Computed values

According to r²SCAN, a sheet of As2Sb2STe5 (remark: doubtful: it includes the strain energy of another functional's geometry) has a formation energy of -0.04 eV/atom.

At the rVV10 level, C16H14IN3Te2 (space group P1) shows a formation energy of 0.04 eV/atom.

According to HSE, C5FeSe5 (space group C2/c) (remark: doubtful: it includes the strain energy of another functional's geometry) has a formation energy of 1.14 eV/atom.

At the r²SCAN+D3(BJ) level, orthorhombic Si2C3 (space group Imma) shows a formation energy of 0.47 eV/atom.

At the SevenNet-l3i5 (machine-learned potential) level, GdNbSe4 (space group C2/c) shows a formation energy of -1.11 eV/atom.

At the RPA@r²SCAN level, orthorhombic HCdOF (space group Pmn21) shows a formation energy of -1.63 eV/atom.

According to GGA-PBEsol, URh2Si2 (space group I4/mmm) has a formation energy of -0.80 eV/atom.

At the MACE-MPA-0+D3(BJ) (machine-learned potential) level, tetragonal Mg4CsSbAs2 (space group P4/mmm) shows a formation energy of -0.55 eV/atom.